Calculated properties

DFT (r2SCAN) gives La6Au5Zn (space group Immm) a real relative permittivity (n² − k²) at 633 nm of -5.9 and an ε″(633 nm) of 18.

r2SCAN+rVV10 predicts that La8Si3Te4S (space group R-3m) has a real relative permittivity (n² − k²) at 633 nm of 5.9 and an ε″(633 nm) of 7.0.

DFT (r2SCAN) predicts that ordered TiGa1.5Al0.5 (space group Cmmm) has a real relative permittivity (n² − k²) at 633 nm of 7.4 and an ε″(633 nm) of 22.

DFT (r2SCAN) gives La7Y (space group Fm-3m) a real relative permittivity (n² − k²) at 633 nm of -14 and an ε″(633 nm) of 22.

DFT (r2SCAN) predicts that VNi9Si2 (space group P4/mmm) has a real relative permittivity (n² − k²) at 633 nm of -10 and an ε″(633 nm) of 35.

DFT (r2SCAN) predicts that RhPtGa4 (space group I4_1/amd) has a real relative permittivity (n² − k²) at 633 nm of -13 and an ε″(633 nm) of 5.2.

DFT (r2SCAN) gives MnRh2Cu (space group P4/mmm) a real relative permittivity (n² − k²) at 633 nm of -3.4 and an ε″(633 nm) of 28.

DFT (r2SCAN) predicts that WC-type ZrS (space group P-6m2) has a real relative permittivity (n² − k²) at 633 nm of 7.8 and an ε″(633 nm) of 21.

DFT (r2SCAN) gives LaRuIn4 (space group Cmcm) a real relative permittivity (n² − k²) at 633 nm of -2.1 and an ε″(633 nm) of 22.

DFT (r2SCAN) predicts that Mg3Au4Ga (space group P4/mmm) has a real relative permittivity (n² − k²) at 633 nm of -32 and an ε″(633 nm) of 21.

DFT (r2SCAN) predicts that Y3Rh4Zn (space group P4/mmm) has a real relative permittivity (n² − k²) at 633 nm of -4.2 and an ε″(633 nm) of 13.

DFT (r2SCAN) gives La3RhGa3Ge2 (space group P-62m) a real relative permittivity (n² − k²) at 633 nm of 11 and an ε″(633 nm) of 29.

DFT (r2SCAN) predicts that Zr4NiP (space group P4/mcc) has a real relative permittivity (n² − k²) at 633 nm of -1.3 and an ε″(633 nm) of 23.

r2SCAN+rVV10 predicts that Ba2LaTe3 (space group P-3m1) has a real relative permittivity (n² − k²) at 633 nm of 3.4 and an ε″(633 nm) of 0.45.

DFT (r2SCAN) predicts that TiNbGe (space group P-62m) has a real relative permittivity (n² − k²) at 633 nm of -4.7 and an ε″(633 nm) of 31.

DFT (r2SCAN) gives VW2B4 (space group Immm) a real relative permittivity (n² − k²) at 633 nm of -9.1 and an ε″(633 nm) of 19.

DFT (r2SCAN) gives ScAl3Ge3 (space group R-3) a real relative permittivity (n² − k²) at 633 nm of 14 and an ε″(633 nm) of 19.

DFT (r2SCAN) predicts that Hf2ZrIr (space group Cmcm) has a real relative permittivity (n² − k²) at 633 nm of -0.59 and an ε″(633 nm) of 20.

DFT (r2SCAN) predicts that Sr3In8 (space group Immm) has a real relative permittivity (n² − k²) at 633 nm of -2.8 and an ε″(633 nm) of 22.

DFT (r2SCAN) gives Zr5Ga2Bi (space group I4/mcm) a real relative permittivity (n² − k²) at 633 nm of 2.9 and an ε″(633 nm) of 15.

DFT (r2SCAN) predicts that WPd8 (space group I4/mmm) has a real relative permittivity (n² − k²) at 633 nm of -9.8 and an ε″(633 nm) of 37.

DFT (r2SCAN) gives Ca2RuSn3 (space group P63/mmc) a real relative permittivity (n² − k²) at 633 nm of 5.6 and an ε″(633 nm) of 31.

DFT (r2SCAN) predicts that La2MgSn8 (space group P4/mmm) has a real relative permittivity (n² − k²) at 633 nm of -18 and an ε″(633 nm) of 19.

DFT (r2SCAN) gives TaPd3Zn2 (space group P4/mmm) a real relative permittivity (n² − k²) at 633 nm of -7.7 and an ε″(633 nm) of 18.

r2SCAN+rVV10 predicts that Sr2IrAl (space group R3m) has a real relative permittivity (n² − k²) at 633 nm of 0.94 and an ε″(633 nm) of 12.

DFT (r2SCAN) gives Y3Ni2Rh7 (space group R-3m) a real relative permittivity (n² − k²) at 633 nm of -12 and an ε″(633 nm) of 29.

DFT (r2SCAN) predicts that Ta2VB2 (space group P4/mbm) has a real relative permittivity (n² − k²) at 633 nm of 3.7 and an ε″(633 nm) of 22.

DFT (r2SCAN) gives Pd8As2Se (space group C2/m) a real relative permittivity (n² − k²) at 633 nm of -2.8 and an ε″(633 nm) of 15.

DFT (r2SCAN) predicts that Pd4PtIn (space group Cmmm) has a real relative permittivity (n² − k²) at 633 nm of -11 and an ε″(633 nm) of 18.

DFT (r2SCAN) gives ScMnGa (space group Imma) a real relative permittivity (n² − k²) at 633 nm of -3.1 and an ε″(633 nm) of 16.

DFT (r2SCAN) predicts that Sr2Pt4Sn3As (space group P-4m2) has a real relative permittivity (n² − k²) at 633 nm of -8.1 and an ε″(633 nm) of 13.

DFT (r2SCAN) predicts that Ca6RhPd5 (space group Cmmm) has a real relative permittivity (n² − k²) at 633 nm of -11 and an ε″(633 nm) of 8.4.